PBEsol+D3 run on (010) beta-sodium metagallate surface, 3.6 Å film (remark: doubtful: it includes the strain energy of another functional's geometry) finished: γ_surf = 1.37 J m-2
MS1 run on (100) ordered Ga0.5Al0.5Sb surface (Pmn21), 13.0 Å film finished: calculated band gap = 1.03 eV
HSE06 run on GaMnSn (I4/mmm) finished: calculated band gap = 0.00 eV
HSE06 run on Cu3NiO6 (Cmmm) finished: density of states within about 0.4 eV of the Fermi energy = 0.021 states/eV per atom, degree of spin polarisation around EF = -29.24 %, highest spin moment of any atom = 1.092 Bohr magnetons
PET-OMat-S (machine-learned potential) run on Ag2GeMnS4 (I-4), neutral point defect Cu_{i}, 32-atom cell, from the pure elements finished: energy of formation = 1.14 eV
r²SCAN run on Sr5Se4Te (I4/m), (100) surface, 14.9 Å film finished: γ_surf = 0.55 J m-2
BEEF-vdW run on (001) Cu4Y surface (I4/mmm), 8.9 Å film (remark: doubtful: it includes the strain energy of another functional's geometry) finished: γ_surf = 1.16 J m-2
PBEsol run on P4Pd2Sr, slab model of the (100) surface, about 10 Å thick (on the ordered crystal's own axes), with As for the outermost P finished: calculated band gap = 0.00 eV
r²SCAN run on HfAlC2 (P4/mmm) finished: cell parameter a = 3.200 angstrom, c-axis lattice parameter = 4.462 angstrom, crystallographic density Dx = 8.341 g/cc, mean nearest-neighbour distance = 2.231 angstrom, shortest interatomic distance = 2.231 angstrom
HSE06+D3 run on AsAuTe (Pca21) finished: calculated band gap = 0.67 eV
rev-vdW-DF2 run on Ge3I5La6 (P-1), point defect Cl_{I} (site 2 of 3), 1 in 10 (remark: doubtful: it includes the strain energy of another functional's geometry) finished: substitutional energy = -0.67 eV
r2SCAN+D3(BJ) run on ordered ZrS0.5Se1.5 (Pmn21), 2D slab, 4 layers (remark: doubtful) finished: IP = 5.81 eV
r²SCAN run on (010) Ca2Fe2Ge2N surface (C2/m), 7.9 Å film finished: γ_surf = 1.61 J m-2
PBEsol run on CeS8Sn3 (Pm-3m) (remark: doubtful: the cell and its end members may not have kept one structure) finished: enthalpy of mixing ΔH_mix from the Fm-3m end members CeS2 and SnS2 = 11.76 meV atom⁻¹
MACE-MPA-0 (machine-learned potential) run on Mg2Pt3Zr (P4/mmm), point defect Hf_{Zr}, 1 in 4 finished: substitutional energy = -0.15 eV
r²SCAN run on AuCIrSr2 (P4/mmm), point defect Ba_{Sr}, 1 in 12 finished: substitutional energy = 0.21 eV